Computed values

Si: the Si(001) surface with 4 O and 1 H added, structure 9b4cf2 | PBEsol | energy difference ΔE with respect to the starting configuration -0.09 eV